First-principles data

formula  space group  system  functional  remark  result  measured
Mn6Zn7  R-3m  -  MACE-MPA-0 (machine-learned potential)  not the ground state  lowest zone-center optical phonon frequency (negative if imaginary) 49.93 cm-1  -
orthorhombic CdH2F4  Fddd  -  vdW-DF2  -  lowest zone-center optical phonon frequency (negative if imaginary) 29.05 cm-1  -
monoclinic Sb2SSeTe  C2/m  -  PET-OMat-S+D3(BJ) (machine-learned potential)  -  lowest zone-center optical phonon frequency (negative if imaginary) 42.06 cm-1  -
Rh2Au4In7Sn  Pm  -  PET-OMat-S (machine-learned potential)  -  lowest zone-center optical phonon frequency (negative if imaginary) 33.63 cm-1  -
monoclinic Ca4Hf3TiO11  Pm  -  PBEsol  -  lowest zone-center optical phonon frequency (negative if imaginary) -109.4 cm-1  -
rhombohedral Sc2SbS  R-3m  -  PBEsol  -  lowest zone-center optical phonon frequency (negative if imaginary) 165.3 cm-1  -
LuInSe2  R-3m  -  r2SCAN  -  lowest zone-center optical phonon frequency (negative if imaginary) 32.19 cm-1  -
MnGeF4  C2/c  -  PET-OMat-S (machine-learned potential)  -  lowest zone-center optical phonon frequency (negative if imaginary) -126.1 cm-1  -
KReF6  Fm-3m  -  SevenNet-0 (machine-learned potential)  -  lowest zone-center optical phonon frequency (negative if imaginary) -42.45 cm-1  -
RhAg3Cu4  I4/mmm  -  r2SCAN  -  lowest zone-center optical phonon frequency (negative if imaginary) 97.86 cm-1  -
hexagonal CaPtO3  P63mc  -  PET-OMAD-S (machine-learned potential)  -  lowest zone-center optical phonon frequency (negative if imaginary) -179.5 cm-1  -
monoclinic BaSbSe2F  P21/c  -  rVV10  -  lowest zone-center optical phonon frequency (negative if imaginary) 23.34 cm-1  -
monoclinic Mo2Cr3C2  C2/m  -  PBEsol  -  lowest zone-center optical phonon frequency (negative if imaginary) 175.3 cm-1  -
MgTaPdAu  P4mm  -  PET-OMat-S (machine-learned potential)  -  lowest zone-center optical phonon frequency (negative if imaginary) 79.25 cm-1  -
cubic BaSiH6  Fm-3m  -  PET-MAD-S 1.6 (machine-learned potential)  -  lowest zone-center optical phonon frequency (negative if imaginary) -292.1 cm-1  -
monoclinic LiH3NCl  P21  -  rev-vdW-DF2  -  lowest zone-center optical phonon frequency (negative if imaginary) 65.47 cm-1  -
monoclinic SrCd4O5  C2/m  -  MACE-MPA-0 (machine-learned potential)  -  lowest zone-center optical phonon frequency (negative if imaginary) 78.56 cm-1  -
Sc2Cu4SiGeC2  Amm2  -  PET-OMat-S (machine-learned potential)  -  lowest zone-center optical phonon frequency (negative if imaginary) 64.10 cm-1  -
ZrVSb  I4/mmm  -  HSE06  -  lowest zone-center optical phonon frequency (negative if imaginary) 94.26 cm-1  -
CrNb2CN2  I4/mmm  -  PBEsol  -  lowest zone-center optical phonon frequency (negative if imaginary) 111.7 cm-1  -
orthorhombic BAl4NAs4  Imm2  -  SevenNet-0 (machine-learned potential)  -  lowest zone-center optical phonon frequency (negative if imaginary) -784.0 cm-1  -
rhombohedral copper(II) carbodiimide  R-3m  -  PET-OMAD-S (machine-learned potential)  -  lowest zone-center optical phonon frequency (negative if imaginary) 156.8 cm-1  -
orthorhombic Ga4AlB3Sb8  Pmm2  -  PET-OMat-S (machine-learned potential)  -  lowest zone-center optical phonon frequency (negative if imaginary) 38.26 cm-1  -
monoclinic Hg3PI3  Pm  -  PET-OMAD-S (machine-learned potential)  -  lowest zone-center optical phonon frequency (negative if imaginary) 17.46 cm-1  -
tetragonal La2Pd3CuAl4  P-4m2  -  PET-OMAD-S (machine-learned potential)  -  lowest zone-center optical phonon frequency (negative if imaginary) 45.79 cm-1  -
anatase (titania)  -  +2% biaxial strain parallel to (001), zero out-of-plane strain  PBEsol  -  lowest zone-center optical phonon frequency (negative if imaginary) 73.65 cm-1; ε_∞ (isotropic average) 6.791; zero-frequency electronic refractive index (directional average) 2.606; extraordinary minus ordinary refractive index -0.082  unstrained TiO2 (anatase, I41/amd): electronic permittivity = 6.25 (single crystal, from square of refractive index), refractive index = 2.6 (at 589 nm, single listed index), size of the birefringence = 0.073 (at 589 nm)
trigonal BaCd2P2  P-3m1  +3% biaxial strain parallel to (11-20)  PET-OMAD-S (machine-learned potential)  -  lowest zone-center optical phonon frequency (negative if imaginary) 62.90 cm-1  -
C22H19NOSe  P1  at 2 GPa  MACE-MPA-0+D3(BJ) (machine-learned potential)  -  lowest zone-center optical phonon frequency (negative if imaginary) 51.60 cm-1  -
Ga2Si2S7  C2/m  -  SevenNet-0 (machine-learned potential)  -  lowest zone-center optical phonon frequency (negative if imaginary) -54.87 cm-1  -
tetragonal MgSnSb2  I-42d  -  PBEsol  -  lowest zone-center optical phonon frequency (negative if imaginary) 35.81 cm-1  -
cubic MnFe7  Im-3m  -  HSE06  doubtful  lowest zone-center optical phonon frequency (negative if imaginary) 98.51 cm-1  -
monoclinic Ta3Si5Ge  C2  -  PBEsol  -  lowest zone-center optical phonon frequency (negative if imaginary) 102.6 cm-1  -